Q: What does HSE06 give for the N_O defect in melt-quenched amorphous InGaZnO4 (quench rate: 270 K/ps) (O site, original bond lengths 1.84 Å (Ga), 2.05 Å (Zn), 2.14 Å (In), 2.18 Å (Zn)) (remark: a learned potential made the glass; not checked against measurements, and a related check on crystals missed; one site in one model)?
A: The O-vacancy filling reaction energy vs. ½N2 (q_empty = 0, q_filled = -1, E_F at CBM, favorable below zero) is -0.18 eV and the O-vacancy filling reaction energy vs. ½N2 (q_empty = +2, q_filled = -1, E_F at CBM, favorable below zero) is -1.37 eV.

Q: What does HSE06 (relaxed in HSE06) give for F on O's site in amorphous In-Ga-Zn oxide (In:Ga:Zn = 1:4:1) (at an O site originally bonded to Ga at 1.81 Å, Ga at 1.91 Å, In at 2.12 Å) (remark: a learned potential made the glass; not checked against measurements; one site in one model)?
A: The O-vacancy filling reaction energy vs. ½F2 (q_empty = 0, q_filled = +1, E_F at CBM, favorable below zero) is -4.79 eV and the O-vacancy filling reaction energy vs. ½F2 (q_empty = +2, q_filled = +1, E_F at CBM, favorable below zero) is -4.12 eV.